Relaxed structures from a DFT study of an adlayer of Me-amd on Al/Cu-terminated η2-CuAl(001) (axes b < c < a)

They can include metastable forms and reference structures, such as a clean host or a free molecule. Learned potentials proposed many of the starting structures, and made any amorphous part.

A slab (Al72C16Cu66H36N8), relaxed in rev-vdW-DF2 with the first 96 atoms held:
198
Lattice="12.7364 0 0 -3.9308 11.6078 0 0 0 30" pbc="T T F"
Al 2.988 1.012 6
Al 9.356 1.012 6
Cu 0.957 2.48 6.026
Cu 7.325 2.48 6.026
Al 1.677 4.881 6
Al 8.045 4.881 6
Cu -0.354 6.35 6.026
Cu 6.015 6.35 6.026
Al 0.367 8.75 6
Al 6.735 8.75 6
Cu -1.664 10.219 6.026
Cu 4.704 10.219 6.026
Al 0.236 0.08 6.053
Al 6.604 0.08 6.053
Al -1.074 3.949 6.053
Al 5.294 3.949 6.053
Al -2.385 7.819 6.053
Al 3.984 7.819 6.053
Cu 3.058 3.192 7.314
Cu 9.426 3.192 7.314
Cu 1.748 7.061 7.314
Cu 8.116 7.061 7.314
Cu 0.438 10.931 7.314
Cu 6.806 10.931 7.314
Cu 5.284 1.789 7.399
Cu 11.652 1.789 7.399
Cu 3.973 5.659 7.399
Cu 10.341 5.659 7.399
Cu 2.663 9.528 7.399
Cu 9.031 9.528 7.399
Al 0.909 2.464 8.638
Al 7.277 2.464 8.638
Al -0.401 6.334 8.638
Al 5.967 6.334 8.638
Al -1.711 10.203 8.638
Al 4.657 10.203 8.638
Al 3.487 1.181 8.86
Al 9.855 1.181 8.86
Al 2.177 5.05 8.86
Al 8.545 5.05 8.86
Al 0.866 8.919 8.86
Al 7.235 8.919 8.86
Al 4.754 3.767 9.083
Al 11.123 3.767 9.083
Al 3.444 7.636 9.083
Al 9.812 7.636 9.083
Al 2.134 11.505 9.083
Al 8.502 11.505 9.083
Cu 1.69 0.572 10.321
Cu 8.059 0.572 10.321
Cu 0.38 4.442 10.321
Cu 6.748 4.442 10.321
Cu -0.93 8.311 10.321
Cu 5.438 8.311 10.321
Cu 2.605 3.039 10.406
Cu 8.974 3.039 10.406
Cu 1.295 6.908 10.406
Cu 7.663 6.908 10.406
Cu -0.015 10.777 10.406
Cu 6.353 10.777 10.406
Al 3.986 1.35 11.72
Al 10.354 1.35 11.72
Al 0.37 2.282 11.668
Al 6.738 2.282 11.668
Cu 4.707 3.75 11.694
Cu 11.075 3.75 11.694
Al 2.676 5.219 11.72
Al 9.044 5.219 11.72
Al -0.941 6.151 11.668
Al 5.427 6.151 11.668
Cu 3.397 7.62 11.694
Cu 9.765 7.62 11.694
Al 1.366 9.088 11.72
Al 7.734 9.088 11.72
Al -2.251 10.02 11.668
Al 4.117 10.02 11.668
Cu 2.086 11.489 11.694
Cu 8.455 11.489 11.694
Cu 1.75 0.593 12.982
Cu 8.119 0.593 12.982
Cu 0.44 4.462 12.982
Cu 6.808 4.462 12.982
Cu -0.87 8.331 12.982
Cu 5.498 8.331 12.982
Cu 2.666 3.059 13.067
Cu 9.034 3.059 13.067
Cu 1.355 6.928 13.067
Cu 7.723 6.928 13.067
Cu 0.045 10.798 13.067
Cu 6.413 10.798 13.067
Al 4.659 3.734 14.305
Al 11.028 3.734 14.305
Al 3.349 7.604 14.305
Al 9.717 7.604 14.305
Al 2.039 11.473 14.305
Al 8.407 11.473 14.305
Al 7.195 2.451 14.525
Al -1.782 10.153 14.523
Al 0.873 2.463 14.566
Al -0.408 6.337 14.618
Al 5.947 6.329 14.597
Al 4.644 10.186 14.597
Al 3.478 1.15 14.718
Al 9.825 1.195 14.719
Al 2.142 5.043 14.714
Al 8.507 4.995 14.724
Al 0.819 8.94 14.739
Al 7.212 8.909 14.726
Cu 4.109 5.731 16.036
Cu 10.466 5.701 16.026
Cu 1.298 0.428 16.059
Cu 7.647 0.421 16.078
Cu 5.473 1.804 16.09
Cu 11.819 1.861 16.073
Cu -0.073 4.273 16.13
Cu 4.999 8.192 16.142
Cu 2.821 9.543 16.087
Cu 9.179 9.641 16.086
Cu 6.248 4.3 16.185
Cu -1.402 8.115 16.188
Al 3.905 3.489 17.084
Al 8.903 7.414 17.061
Cu 3.398 1.086 17.2
Cu 9.777 1.094 17.2
Al 7.829 2.638 17.21
Cu 1.968 5.039 17.196
Cu 8.341 5.055 17.201
Cu 0.793 8.648 17.215
Cu 7.014 9.081 17.211
Al -1.087 10.332 17.181
Al 10.537 3.626 17.435
Al 1.212 2.507 17.474
Al 6.189 6.523 17.531
Al 2.962 7.371 17.511
Al 4.855 10.369 17.549
Al 1.644 11.232 17.474
Al 8.027 11.425 17.532
Al -0.21 6.306 17.598
N 10.871 3.918 19.348
N -3.885 11.573 19.337
N 0.852 2.176 19.368
N -1.076 6.136 19.374
N 5.608 6.234 19.382
N 3.498 7.284 19.405
H 8.309 9.551 19.435
N 4.279 10.44 19.425
N 2.178 11.505 19.351
H 4.19 0.726 19.502
H 10.594 1.853 19.546
H -0.566 8.163 19.511
H 1.156 4.233 19.602
H 7.539 5.447 19.578
H 1.881 8.58 19.684
H 5.89 9.143 19.723
C 0.631 0.995 19.966
C -1.663 5.087 19.974
C 4.474 6.588 20.006
C 3.291 11.139 20.004
C 5.104 0.645 20.114
C -1.092 7.404 20.11
C 8.844 10.291 20.05
C 10.47 2.762 20.158
C 1.251 3.314 20.204
C 6.612 5.511 20.171
H -2.87 9.904 20.205
H 5.427 1.679 20.338
H -2.121 7.774 20.265
C 2.437 7.824 20.262
C 5.318 9.887 20.3
H 6.309 4.47 20.391
H 9.405 2.802 20.457
H 2.306 3.255 20.533
H 1.71 7.052 20.571
H 6.036 10.655 20.642
H 8.341 10.351 21.031
H 4.834 0.142 21.059
H 11.095 2.65 21.06
H 0.604 3.423 21.092
H 6.849 6.024 21.119
H -0.595 7.335 21.093
H 2.839 8.316 21.164
H 4.892 9.381 21.183
C 1.101 0.78 21.389
C 10.589 5.267 21.397
H 9.918 6.139 21.448
C 4.289 6.162 21.449
H -2.154 11.52 21.423
C 3.44 11.559 21.452
H 7.013 0.981 21.587
H 4.693 5.154 21.604
H 3.233 6.152 21.734
H 1.642 1.641 21.787
H 10.037 4.4 21.766
H 4.481 11.517 21.783
H 0.26 0.555 22.064
H -1.312 5.469 22.085
H 4.822 6.836 22.141
H 2.843 10.919 22.123

A slab (Al72C16Cu66H36N8), relaxed in rev-vdW-DF2 with the first 96 atoms held:
198
Lattice="12.7364 0 0 -3.9308 11.6078 0 0 0 30" pbc="T T F"
Al 2.988 1.012 6
Al 9.356 1.012 6
Cu 0.957 2.48 6.026
Cu 7.325 2.48 6.026
Al 1.677 4.881 6
Al 8.045 4.881 6
Cu -0.354 6.35 6.026
Cu 6.015 6.35 6.026
Al 0.367 8.75 6
Al 6.735 8.75 6
Cu -1.664 10.219 6.026
Cu 4.704 10.219 6.026
Al 0.236 0.08 6.053
Al 6.604 0.08 6.053
Al -1.074 3.949 6.053
Al 5.294 3.949 6.053
Al -2.385 7.819 6.053
Al 3.984 7.819 6.053
Cu 3.058 3.192 7.314
Cu 9.426 3.192 7.314
Cu 1.748 7.061 7.314
Cu 8.116 7.061 7.314
Cu 0.438 10.931 7.314
Cu 6.806 10.931 7.314
Cu 5.284 1.789 7.399
Cu 11.652 1.789 7.399
Cu 3.973 5.659 7.399
Cu 10.341 5.659 7.399
Cu 2.663 9.528 7.399
Cu 9.031 9.528 7.399
Al 0.909 2.464 8.638
Al 7.277 2.464 8.638
Al -0.401 6.334 8.638
Al 5.967 6.334 8.638
Al -1.711 10.203 8.638
Al 4.657 10.203 8.638
Al 3.487 1.181 8.86
Al 9.855 1.181 8.86
Al 2.177 5.05 8.86
Al 8.545 5.05 8.86
Al 0.866 8.919 8.86
Al 7.235 8.919 8.86
Al 4.754 3.767 9.083
Al 11.123 3.767 9.083
Al 3.444 7.636 9.083
Al 9.812 7.636 9.083
Al 2.134 11.505 9.083
Al 8.502 11.505 9.083
Cu 1.69 0.572 10.321
Cu 8.059 0.572 10.321
Cu 0.38 4.442 10.321
Cu 6.748 4.442 10.321
Cu -0.93 8.311 10.321
Cu 5.438 8.311 10.321
Cu 2.605 3.039 10.406
Cu 8.974 3.039 10.406
Cu 1.295 6.908 10.406
Cu 7.663 6.908 10.406
Cu -0.015 10.777 10.406
Cu 6.353 10.777 10.406
Al 3.986 1.35 11.72
Al 10.354 1.35 11.72
Al 0.37 2.282 11.668
Al 6.738 2.282 11.668
Cu 4.707 3.75 11.694
Cu 11.075 3.75 11.694
Al 2.676 5.219 11.72
Al 9.044 5.219 11.72
Al -0.941 6.151 11.668
Al 5.427 6.151 11.668
Cu 3.397 7.62 11.694
Cu 9.765 7.62 11.694
Al 1.366 9.088 11.72
Al 7.734 9.088 11.72
Al -2.251 10.02 11.668
Al 4.117 10.02 11.668
Cu 2.086 11.489 11.694
Cu 8.455 11.489 11.694
Cu 1.75 0.593 12.982
Cu 8.119 0.593 12.982
Cu 0.44 4.462 12.982
Cu 6.808 4.462 12.982
Cu -0.87 8.331 12.982
Cu 5.498 8.331 12.982
Cu 2.666 3.059 13.067
Cu 9.034 3.059 13.067
Cu 1.355 6.928 13.067
Cu 7.723 6.928 13.067
Cu 0.045 10.798 13.067
Cu 6.413 10.798 13.067
Al 4.659 3.734 14.305
Al 11.028 3.734 14.305
Al 3.349 7.604 14.305
Al 9.717 7.604 14.305
Al 2.039 11.473 14.305
Al 8.407 11.473 14.305
Al 7.195 2.451 14.525
Al -1.782 10.153 14.523
Al 0.874 2.463 14.566
Al -0.408 6.337 14.619
Al 5.947 6.329 14.597
Al 4.643 10.186 14.597
Al 3.478 1.15 14.718
Al 9.825 1.196 14.719
Al 2.142 5.044 14.714
Al 8.506 4.995 14.724
Al 0.819 8.94 14.739
Al 7.212 8.908 14.726
Cu 4.11 5.731 16.036
Cu 10.466 5.701 16.026
Cu 1.298 0.428 16.058
Cu 7.647 0.421 16.078
Cu 5.473 1.804 16.09
Cu 11.82 1.861 16.074
Cu -0.073 4.273 16.131
Cu 4.999 8.192 16.142
Cu 2.821 9.543 16.088
Cu 9.179 9.641 16.086
Cu 6.248 4.3 16.185
Cu -1.402 8.116 16.188
Al 3.905 3.49 17.085
Al 8.904 7.414 17.061
Cu 3.398 1.086 17.2
Cu 9.777 1.094 17.2
Al 7.829 2.639 17.21
Cu 1.968 5.04 17.196
Cu 8.341 5.056 17.201
Cu 0.793 8.648 17.216
Cu 7.015 9.081 17.211
Al -1.086 10.332 17.18
Al 10.537 3.626 17.435
Al 1.213 2.507 17.474
Al 6.189 6.523 17.531
Al 2.963 7.371 17.512
Al 4.856 10.37 17.549
Al 1.645 11.232 17.475
Al 8.028 11.424 17.532
Al -0.211 6.307 17.599
N 10.871 3.918 19.348
N -3.884 11.573 19.337
N 0.853 2.176 19.369
N -1.077 6.136 19.375
N 5.61 6.236 19.383
N 3.499 7.286 19.406
H 8.31 9.551 19.436
N 4.281 10.443 19.425
N 2.179 11.506 19.351
H 4.189 0.723 19.504
H 10.596 1.853 19.546
H -0.568 8.163 19.511
H 1.154 4.234 19.602
H 7.54 5.449 19.577
H 1.881 8.581 19.682
H 5.891 9.145 19.725
C 0.632 0.995 19.966
C -1.663 5.087 19.974
C 4.476 6.592 20.007
C 3.293 11.142 20.003
C 5.104 0.646 20.114
C -1.092 7.404 20.11
C 8.846 10.291 20.05
C 10.471 2.761 20.158
C 1.251 3.315 20.204
C 6.614 5.515 20.172
H -2.868 9.904 20.204
H 5.426 1.681 20.335
H -2.121 7.773 20.268
C 2.438 7.828 20.262
C 5.32 9.892 20.3
H 6.311 4.475 20.396
H 9.406 2.8 20.457
H 2.307 3.257 20.531
H 1.713 7.056 20.575
H 6.039 10.66 20.64
H 8.343 10.351 21.032
H 4.837 0.144 21.061
H 11.096 2.649 21.06
H 0.606 3.422 21.093
H 6.854 6.031 21.118
H -0.592 7.335 21.093
H 2.841 8.323 21.162
H 4.895 9.387 21.185
C 1.101 0.781 21.39
C 10.59 5.267 21.398
H -2.157 11.517 21.425
H 9.921 6.139 21.45
C 4.294 6.171 21.452
C 3.444 11.566 21.451
H 7.012 0.986 21.585
H 4.695 5.162 21.609
H 3.239 6.165 21.741
H 1.646 1.64 21.786
H 10.038 4.4 21.767
H 4.486 11.529 21.778
H 0.259 0.56 22.065
H -1.31 5.467 22.086
H 4.832 6.845 22.141
H 2.852 10.923 22.124

A slab (Al72C16Cu66H36N8), relaxed in rev-vdW-DF2 with the first 96 atoms held:
198
Lattice="12.7364 0 0 -3.9308 11.6078 0 0 0 30" pbc="T T F"
Al 2.988 1.012 6
Al 9.356 1.012 6
Cu 0.957 2.48 6.026
Cu 7.325 2.48 6.026
Al 1.677 4.881 6
Al 8.045 4.881 6
Cu -0.354 6.35 6.026
Cu 6.015 6.35 6.026
Al 0.367 8.75 6
Al 6.735 8.75 6
Cu -1.664 10.219 6.026
Cu 4.704 10.219 6.026
Al 0.236 0.08 6.053
Al 6.604 0.08 6.053
Al -1.074 3.949 6.053
Al 5.294 3.949 6.053
Al -2.385 7.819 6.053
Al 3.984 7.819 6.053
Cu 3.058 3.192 7.314
Cu 9.426 3.192 7.314
Cu 1.748 7.061 7.314
Cu 8.116 7.061 7.314
Cu 0.438 10.931 7.314
Cu 6.806 10.931 7.314
Cu 5.284 1.789 7.399
Cu 11.652 1.789 7.399
Cu 3.973 5.659 7.399
Cu 10.341 5.659 7.399
Cu 2.663 9.528 7.399
Cu 9.031 9.528 7.399
Al 0.909 2.464 8.638
Al 7.277 2.464 8.638
Al -0.401 6.334 8.638
Al 5.967 6.334 8.638
Al -1.711 10.203 8.638
Al 4.657 10.203 8.638
Al 3.487 1.181 8.86
Al 9.855 1.181 8.86
Al 2.177 5.05 8.86
Al 8.545 5.05 8.86
Al 0.866 8.919 8.86
Al 7.235 8.919 8.86
Al 4.754 3.767 9.083
Al 11.123 3.767 9.083
Al 3.444 7.636 9.083
Al 9.812 7.636 9.083
Al 2.134 11.505 9.083
Al 8.502 11.505 9.083
Cu 1.69 0.572 10.321
Cu 8.059 0.572 10.321
Cu 0.38 4.442 10.321
Cu 6.748 4.442 10.321
Cu -0.93 8.311 10.321
Cu 5.438 8.311 10.321
Cu 2.605 3.039 10.406
Cu 8.974 3.039 10.406
Cu 1.295 6.908 10.406
Cu 7.663 6.908 10.406
Cu -0.015 10.777 10.406
Cu 6.353 10.777 10.406
Al 3.986 1.35 11.72
Al 10.354 1.35 11.72
Al 0.37 2.282 11.668
Al 6.738 2.282 11.668
Cu 4.707 3.75 11.694
Cu 11.075 3.75 11.694
Al 2.676 5.219 11.72
Al 9.044 5.219 11.72
Al -0.941 6.151 11.668
Al 5.427 6.151 11.668
Cu 3.397 7.62 11.694
Cu 9.765 7.62 11.694
Al 1.366 9.088 11.72
Al 7.734 9.088 11.72
Al -2.251 10.02 11.668
Al 4.117 10.02 11.668
Cu 2.086 11.489 11.694
Cu 8.455 11.489 11.694
Cu 1.75 0.593 12.982
Cu 8.119 0.593 12.982
Cu 0.44 4.462 12.982
Cu 6.808 4.462 12.982
Cu -0.87 8.331 12.982
Cu 5.498 8.331 12.982
Cu 2.666 3.059 13.067
Cu 9.034 3.059 13.067
Cu 1.355 6.928 13.067
Cu 7.723 6.928 13.067
Cu 0.045 10.798 13.067
Cu 6.413 10.798 13.067
Al 4.659 3.734 14.305
Al 11.028 3.734 14.305
Al 3.349 7.604 14.305
Al 9.717 7.604 14.305
Al 2.039 11.473 14.305
Al 8.407 11.473 14.305
Al 0.841 2.412 14.52
Al 4.587 10.165 14.535
Al 7.249 2.474 14.585
Al -0.443 6.336 14.574
Al 5.961 6.33 14.601
Al -1.711 10.198 14.617
Al 9.841 1.147 14.725
Al 3.444 1.2 14.736
Al 2.153 5.006 14.711
Al 8.524 5.042 14.721
Al 0.845 8.906 14.726
Al 7.18 8.931 14.727
Cu 4.13 5.698 16.015
Cu 9.184 9.531 16.037
Cu 7.638 0.459 16.073
Cu 5.435 1.86 16.088
Cu 11.815 1.882 16.084
Cu -0.045 4.294 16.055
Cu 6.33 4.281 16.135
Cu 10.49 5.729 16.083
Cu -1.366 8.143 16.15
Cu 2.805 9.639 16.099
Cu 1.243 0.378 16.183
Cu 4.954 8.127 16.177
Al 2.57 7.377 17.068
Al 7.734 11.226 17.086
Cu 3.393 1.008 17.22
Cu 9.717 1.221 17.205
Al 1.49 2.626 17.192
Cu 2.037 5.003 17.186
Cu 8.408 5.001 17.213
Cu 7.079 8.77 17.203
Cu 0.67 8.988 17.213
Al 5.109 10.376 17.254
Al 4.209 3.63 17.436
Al 7.591 2.541 17.521
Al 10.572 3.654 17.498
Al -0.129 6.374 17.48
Al 9.223 7.462 17.49
Al 1.635 11.398 17.527
Al 6.248 6.342 17.555
Al -1.492 10.209 17.587
N 11.363 3.785 19.319
N 4.506 4.013 19.338
N 5.42 6.188 19.35
N 7.141 2.167 19.399
N -0.452 5.956 19.363
N 9.645 7.805 19.387
N -2.214 9.995 19.409
N 2.323 11.59 19.372
H 10.477 1.895 19.518
H 1.499 9.675 19.527
H 2.518 0.308 19.597
H 4.199 1.968 19.627
H 7.441 4.221 19.633
H 9.357 5.745 19.587
H 6.298 8.076 19.589
H -0.133 7.993 19.686
C -0.697 4.765 19.935
C 4.741 5.191 19.938
C 6.837 1.01 20.007
C -2.797 8.95 20.02
H -0.593 1.949 20.11
C 11.202 2.527 20.057
C 5.58 7.428 20.117
C 4.03 2.908 20.177
C 7.505 3.309 20.247
C 9.279 6.647 20.212
C 0.019 7.045 20.225
H 4.637 8.002 20.188
C 2.068 10.378 20.157
C -1.971 11.195 20.215
H 2.945 2.968 20.387
H 1.022 0.088 20.521
H 1.1 6.973 20.455
H 3 9.862 20.452
H 8.539 3.248 20.632
H 8.239 6.697 20.583
H 10.824 2.683 21.083
H 4.577 2.844 21.133
H 6.816 3.428 21.1
H 9.956 6.519 21.073
H 5.962 7.247 21.137
H 1.472 10.58 21.065
H -1.372 10.984 21.119
H -0.543 7.098 21.172
C -0.155 4.497 21.324
C 4.192 5.424 21.331
H 0.306 3.5 21.357
H 3.752 6.428 21.398
C 7.182 0.834 21.471
C 9.589 9.097 21.486
H 3.415 4.698 21.586
H 0.605 5.23 21.611
H 3.726 11.464 21.63
H 9.107 10.068 21.662
H 7.871 1.605 21.827
H 8.906 8.315 21.827
H 6.28 0.86 22.105
H -0.951 4.511 22.087
H 4.982 5.365 22.099
H -2.246 9.067 22.12

A slab (Al72C16Cu66H36N8), relaxed in rev-vdW-DF2 with the first 96 atoms held:
198
Lattice="12.7364 0 0 -3.9308 11.6078 0 0 0 30" pbc="T T F"
Al 2.988 1.012 6
Al 9.356 1.012 6
Cu 0.957 2.48 6.026
Cu 7.325 2.48 6.026
Al 1.677 4.881 6
Al 8.045 4.881 6
Cu -0.354 6.35 6.026
Cu 6.015 6.35 6.026
Al 0.367 8.75 6
Al 6.735 8.75 6
Cu -1.664 10.219 6.026
Cu 4.704 10.219 6.026
Al 0.236 0.08 6.053
Al 6.604 0.08 6.053
Al -1.074 3.949 6.053
Al 5.294 3.949 6.053
Al -2.385 7.819 6.053
Al 3.984 7.819 6.053
Cu 3.058 3.192 7.314
Cu 9.426 3.192 7.314
Cu 1.748 7.061 7.314
Cu 8.116 7.061 7.314
Cu 0.438 10.931 7.314
Cu 6.806 10.931 7.314
Cu 5.284 1.789 7.399
Cu 11.652 1.789 7.399
Cu 3.973 5.659 7.399
Cu 10.341 5.659 7.399
Cu 2.663 9.528 7.399
Cu 9.031 9.528 7.399
Al 0.909 2.464 8.638
Al 7.277 2.464 8.638
Al -0.401 6.334 8.638
Al 5.967 6.334 8.638
Al -1.711 10.203 8.638
Al 4.657 10.203 8.638
Al 3.487 1.181 8.86
Al 9.855 1.181 8.86
Al 2.177 5.05 8.86
Al 8.545 5.05 8.86
Al 0.866 8.919 8.86
Al 7.235 8.919 8.86
Al 4.754 3.767 9.083
Al 11.123 3.767 9.083
Al 3.444 7.636 9.083
Al 9.812 7.636 9.083
Al 2.134 11.505 9.083
Al 8.502 11.505 9.083
Cu 1.69 0.572 10.321
Cu 8.059 0.572 10.321
Cu 0.38 4.442 10.321
Cu 6.748 4.442 10.321
Cu -0.93 8.311 10.321
Cu 5.438 8.311 10.321
Cu 2.605 3.039 10.406
Cu 8.974 3.039 10.406
Cu 1.295 6.908 10.406
Cu 7.663 6.908 10.406
Cu -0.015 10.777 10.406
Cu 6.353 10.777 10.406
Al 3.986 1.35 11.72
Al 10.354 1.35 11.72
Al 0.37 2.282 11.668
Al 6.738 2.282 11.668
Cu 4.707 3.75 11.694
Cu 11.075 3.75 11.694
Al 2.676 5.219 11.72
Al 9.044 5.219 11.72
Al -0.941 6.151 11.668
Al 5.427 6.151 11.668
Cu 3.397 7.62 11.694
Cu 9.765 7.62 11.694
Al 1.366 9.088 11.72
Al 7.734 9.088 11.72
Al -2.251 10.02 11.668
Al 4.117 10.02 11.668
Cu 2.086 11.489 11.694
Cu 8.455 11.489 11.694
Cu 1.75 0.593 12.982
Cu 8.119 0.593 12.982
Cu 0.44 4.462 12.982
Cu 6.808 4.462 12.982
Cu -0.87 8.331 12.982
Cu 5.498 8.331 12.982
Cu 2.666 3.059 13.067
Cu 9.034 3.059 13.067
Cu 1.355 6.928 13.067
Cu 7.723 6.928 13.067
Cu 0.045 10.798 13.067
Cu 6.413 10.798 13.067
Al 4.659 3.734 14.305
Al 11.028 3.734 14.305
Al 3.349 7.604 14.305
Al 9.717 7.604 14.305
Al 2.039 11.473 14.305
Al 8.407 11.473 14.305
Al 7.205 2.451 14.54
Al -0.501 6.332 14.518
Al 0.879 2.435 14.56
Al 5.958 6.324 14.595
Al -1.714 10.202 14.62
Al 4.639 10.19 14.596
Al 3.469 1.173 14.722
Al 9.823 1.193 14.729
Al 8.521 5.007 14.742
Al 2.133 5.07 14.697
Al 0.843 8.875 14.731
Al 7.196 8.913 14.72
Cu -0.046 4.302 16.035
Cu 4.125 5.715 16.003
Cu 9.156 9.608 16.039
Cu 1.256 0.434 16.139
Cu 7.657 0.416 16.093
Cu 5.47 1.787 16.093
Cu 11.832 1.819 16.074
Cu 10.5 5.693 16.1
Cu 4.975 8.181 16.134
Cu 2.814 9.573 16.089
Cu 6.283 4.283 16.192
Cu -1.423 8.184 16.191
Al 3.917 3.445 17.054
Al 8.931 7.389 17.1
Cu 3.375 1.019 17.207
Cu 9.798 1.052 17.221
Al 7.875 2.614 17.229
Cu 2.036 4.998 17.159
Cu 8.393 5.009 17.235
Al 0.138 6.54 17.183
Cu 7.008 8.948 17.211
Cu 0.684 8.978 17.21
Al 2.898 7.4 17.414
Al 1.173 2.602 17.453
Al 10.669 3.535 17.477
Al 6.151 6.482 17.54
Al 1.646 11.285 17.522
Al 7.987 11.269 17.514
Al -1.509 10.331 17.583
Al 4.886 10.342 17.577
N 0.711 2.791 19.34
N 11.351 3.875 19.309
N 5.427 6.109 19.337
N 3.32 7.176 19.317
H 4.806 1.468 19.398
N -2.208 10.046 19.405
N 4.262 10.251 19.448
N 8.558 11.332 19.399
N 2.29 11.538 19.371
H 9.458 4.734 19.517
H -0.522 8.82 19.535
H 11.028 1.216 19.558
H 2.27 1.436 19.647
H 7.339 5.317 19.616
H 1.774 8.54 19.642
H 5.987 9.079 19.666
C -0.237 3.546 19.918
C 4.25 6.409 19.907
C -3.256 10.598 20.036
C 5.36 0.851 20.123
C 10.398 4.674 20.086
C 6.371 5.321 20.137
C 3.267 10.919 20.052
C 11.562 0.515 20.218
C 1.782 2.261 20.191
H 6.066 4.263 20.238
H 10.74 5.715 20.238
C 2.227 7.677 20.157
C -1.332 9.173 20.191
H 1.422 6.931 20.301
C 5.199 9.515 20.303
H 2.567 3.011 20.408
H -1.86 8.275 20.564
H 4.608 0.324 20.742
H 6.868 11.506 20.715
H 5.94 1.531 20.769
H 4.71 8.684 20.834
H 12.086 1.103 20.987
H 1.4 1.86 21.145
H 10.173 4.222 21.068
H 6.526 5.749 21.143
H 2.579 8.017 21.145
H -0.873 9.693 21.052
H 5.685 10.157 21.054
C 0.003 4.072 21.318
H 4.326 4.804 21.346
C 3.955 5.835 21.278
H -0.305 5.125 21.381
H 2.88 5.824 21.483
C -3.389 10.351 21.524
H 1.058 4.009 21.6
C 3.26 11.008 21.565
H 9.397 9.271 21.727
H 7.805 0.255 21.899
H 8.406 10.727 21.93
H 3.679 10.107 22.025
H 2.248 11.151 21.958
H -0.586 3.519 22.069
H 4.449 6.41 22.08
H -2.56 10.816 22.082
